First-principles data

reaction Ru(cymene)(chd)* → Ru(chd)* + cymene* on Ru(10-15) precovered with 11.8 H per nm², 1.69 nm² cell, chd: 1,3-cyclohexadiene, cymene: p-cymene by RPBE//rev-vdW-DF2 (remark: the barrier may be far too high, as the path may not begin at the reactant's lowest pose; the barrier may be far too high, as the top wasn't joined to the reactant; no saddle, as the path falls straight to the products) -> energy of the proposed path's top relative to the gas-phase reactant 0.61 eV
reaction AlCl3* → AlCl2* + Cl* on Al-terminated γ-TiAl(110) precovered with 3.7 CH3CH(CH3)O per nm², in-plane cell area 1.37 nm² by rev-vdW-DF2 (remark: this method missed its lab check on clean surfaces' barriers; the layer rearranges into a higher form than its reference, and a lower one may exist; the search may have missed a lower arrangement of the layer; any barrier to entering the layer is left out; no saddle, as the path falls straight to the products) -> energy of the proposed path's top relative to the gas-phase reactant -1.62 eV